WPd2Cu (No. 123) was studied in r2SCAN, where its average partial charge on tungsten by Bader partitioning equals 0.75 e, its average partial charge on palladium by Bader partitioning equals -0.45 e and its average partial charge on copper by Bader partitioning equals 0.16 e. Within r2SCAN+SOC, Y3O4Cl (No. 63) is found to have a spin-splitting energy ΔE (VB) of 0.00 meV, a valence-band spin-splitting strength αv of 0.00 eV Å, a conduction-band spin splitting Δc of 0.00 meV and a conduction-band spin-splitting coefficient α of 0.00 eV Å. Sr2InSi2 (Cmmm) was studied in r2SCAN, where its shear modulus G equals 29.9 GPa, its Young's modulus equals 72.5 GPa, its Poisson's ratio ν equals 0.21, its crystal density equals 4.20 g cm⁻³, its B equals 40.9 GPa and its universal anisotropy index A^U equals 0.70. Cd4ZnS5 (No. 160) was studied in HSE06, where its calculated band gap equals 2.20 eV. Hf5Te4 (I4/m) was studied in r2SCAN, where its PDOS(EF) of hafnium 5d orbitals per eV per atom of Hf equals 0.89, its PDOS(EF) of tellurium 5s orbitals per eV per atom of Te equals 0.008 and its PDOS(EF) of tellurium 5p orbitals per eV per atom of Te equals 0.12. Cs2LiBiBr6 (No. 225) was studied in r2SCAN+rVV10, where its minimum Li–Br interatomic distance equals 2.70 Å, its minimum Bi–Br interatomic distance equals 2.84 Å and its minimum Cs–Br interatomic distance equals 3.91 Å. Within r2SCAN, VNi12Ge3 (No. 123) is found to have a shortest Ni–Ni bond length of 2.46 Å, a minimum V–Ni interatomic distance of 2.46 Å and a minimum Ni–Ge interatomic distance of 2.47 Å. Cu2NiAlS4 (No. 5) was studied in r2SCAN, where its V/N equals 17.8 Å³/atom.